First-principles data

At the PBEsol ΔSCF on r2SCAN+rVV10 geometries level, a surface Al atom (bonded to 3 O, and to C of the adsorbate; 0.6 Å above the adsorbate-free surface's top heavy atom) beside reacted ZnMe2 (split into CH3Zn (on O) and CH3 (on Al)) on bare alpha-Al2O3 (0001) (adsorption density 0.73 nm⁻²) (remark: its lab check passed, but had no case like this; other products may be lower) shows an Al 2p3/2 binding energy shift relative to the substrate peak of -1.22 eV.
At the r2SCAN ΔSCF on r2SCAN+rVV10 geometries level, a surface Al atom (bonded to 3 N, and to O of the adsorbate; 0.1 Å above the adsorbate-free surface's top heavy atom) beside reacted EtOH (split into C2H5O (on Al) and H (on N)) on bare AlN(10-10) (coverage 1.08 per nm²) (remark: its lab check passed, but had no case like this; other products may be lower) shows an Al 2p3/2 binding energy shift relative to the substrate peak of 0.37 eV, an initial-state Al 2p3/2 chemical shift referenced to the substrate signal of 0.03 eV and a screening component of the substrate-referenced aluminum 2p3/2 binding-energy shift of 0.34 eV.